[r²SCAN+U] AgCo2O4 [Pbcm]: volume per atom = 12 A^3/atom
[r²SCAN+U] Ru2VO6 [C2/m]: volume per atom = 10 A^3/atom